compound & space group & theory & heat of formation [eV/atom] & experiment \\
\hline
MgCO₃·5H₂O & P1 & r2SCAN+rVV10 & -1.3 & - \\
lanthanum osmium chloride (LaOsCl) & P-3m1 & r2SCAN+rVV10 & -1.3 & - \\
LaTi₄Pd₂ intermetallic & I4₁/amd & r2SCAN & -0.4 & - \\
bismuth tungsten telluride (Bi₂WTe₅) & R-3m & r2SCAN+rVV10 & 0.0 & - \\
Mg₂BiSe₃F & P2₁/m & r2SCAN+rVV10 & -1.5 & - \\
titanium tin oxide (TiSnO₂) & R-3m & r2SCAN+U+rVV10 & -2.3 & - \\
nickel aluminum antimonide (NiAlSb) & P-3m1 & r2SCAN+rVV10 & -0.4 & - \\
scandium iridium oxide (Sc₂IrO₆) & P-31m & r2SCAN & -2.3 & - \\
iron nickel antimonide (Fe₃Ni₃Sb₄) & C2/m & r2SCAN+rVV10 & -0.2 & - \\
indium iridium oxide (In₂IrO₅) & P2/m & r2SCAN & -1.4 & - \\
FeRuSi & P-62m & r2SCAN & -0.3 & - \\
ZrNiAg2 & P21/m & r2SCAN & -0.2 & - \\
ZrTa₂Zn intermetallic & P4mm & r2SCAN & -0.1 & - \\
manganese carbide (Mn₇C₃) & P6₃mc & r2SCAN & 0.0 & Mn7C3 (Pnma): formation enthalpy -110.88 kJ/mol, or -0.11492 eV/atom (298 K) \\
CuHf2O5 & Pnma & r2SCAN & -2.9 & - \\
IrO3F & P-1 & r2SCAN+rVV10 & -0.8 & - \\